Computed values

At the r2SCAN+rVV10 level, the neutral v_{Ti} defect in cubic TiO₂ (Fd3̄m, no. 227) (oxygen-rich, 24 atoms/cell) shows a defect formation energy of 9.02 eV.

According to LDA (VWN), hexagonal Pd2Ge (P-62m) has a density of states within about 0.4 eV of the Fermi level of 0.239 states/eV per atom.

According to PBE+D3(BJ), the Si_{Sb} defect (site 3 of 3) in monoclinic BiSb₃Te₆ (Cm, no. 8) (1/9 substitution) has a lattice constant a of 7.376 Å, a lattice constant b of 4.255 Å, a lattice constant c of 20.17 Å, a mean distance from the doped site to its 6 nearest neighbours of 2.894 Å and a change in volume per atom of -2.052 %.

According to r2SCAN, a neutral In vacancy in Sc2InAlN4 (Pmm2) (32-atom cell) (remark: doubtful: the moment doesn't fit the electron count, so bands are partly filled on this k-mesh) has a net spin moment of the cell of 2.79 μB and a largest spin moment on one atom of 0.307 μB.

At the r2SCAN+rVV10+SOC level, a freestanding sheet of rhombohedral B₂CTe (R3m, no. 160) (layer count 2) shows a density of states within about 0.2 eV of the Fermi level of 0.242 states/eV per atom.

At the PBE level, orthorhombic WTa(010) (Cmmm, no. 65) (film 9.2 angstroms in thickness) shows a density of states within about 0.2 eV of the Fermi level of 0.821 states/eV per atom.

According to PBEsol, RhNiAl2 (P4/mmm) has a density of states within about 0.4 eV of the Fermi level of 0.413 states/eV per atom.

According to PBEsol, wurtzite BP(101̄0) (film 8.3 angstroms in thickness) has an electron affinity of 4.51 eV.